First-principles data

wurtzite GaN with Lu on 16.7% of the cation sites, (0001) film at -1% biaxial strain, one quasi-random Ga40Lu8N48 cell
functional: PBEsol
remark: not checked against measurements
low-frequency dielectric constant for E ⊥ c, clamped cell: 10.41
κ33 (static, fixed strain): 12.00

wurtzite AlN with Mg on 8.33% of the cation sites and Si on 8.33% of the cation sites, (0001) film at -3% biaxial strain, one quasi-random Al40Mg4Si4N48 cell
functional: r2SCAN+rVV10
remark: not checked against measurements
low-frequency dielectric constant for E ⊥ c, clamped cell: 7.51
κ33 (static, fixed strain): 8.84